Calculated properties

CmO2 [Fm-3m, no. 225], Ta on the Cm site (Ta(Cm)), 1 of 8 replaced / HSE / net spin moment of the cell: 43 μB / largest spin moment on one atom: 6.357 μB
PtPdAuBi [F-43m, no. 216], neutral Au vacancy defect (v(Au)), 32-atom simulation cell, with respect to the elemental phases / GGA-PBEsol / formation energy: 0.78 eV